First-principles data

PBEsol ΔSCF on r2SCAN geometries predicts that Ca on Ga's site next to a vacancy of O in β-Ga2O3 (C2/m) (charge +1, on the Ga site with 4 O at 1.84 to 1.87 Å, the O site with 3 Ga at 1.84 to 1.94 Å and the Ga site with 6 O at 1.94 to 2.07 Å, atom: Ca with 5 O at 2.15 to 2.40 Å, part of the defect) (remark: such values missed their lab check, which had only other elements) has a ΔEB(Ca 2p) relative to Ca_Ga (q = -1) of 1.71 eV.